DFT results

r²SCAN predicts that AuBaIn₂Sn (space group I4mm) has a σ_abs/V for a small spherical nanoparticle in water at λ = 400–700 nm of 14 μm²/μm³ and a σ_abs/V for a small spherical nanoparticle in water at λ = 700–1350 nm of 5.6 μm²/μm³.
r²SCAN predicts that MgSc₃ (space group Immm) has a σ_abs/V for a small spherical nanoparticle in water at λ = 400–700 nm of 26 μm²/μm³ and a σ_abs/V for a small spherical nanoparticle in water at λ = 700–1350 nm of 6.4 μm²/μm³.
r²SCAN predicts that Ca2AgZn5 (space group Cmcm) has a σ_abs/V for a small spherical nanoparticle in water at λ = 400–700 nm of 21 μm²/μm³ and a σ_abs/V for a small spherical nanoparticle in water at λ = 700–1350 nm of 3.1 μm²/μm³.
r²SCAN gives Al₄Ge₂NiY (space group R3̄m) a σ_abs/V for a small spherical nanoparticle in water at λ = 400–700 nm of 11 μm²/μm³ and a σ_abs/V for a small spherical nanoparticle in water at λ = 700–1350 nm of 5.5 μm²/μm³.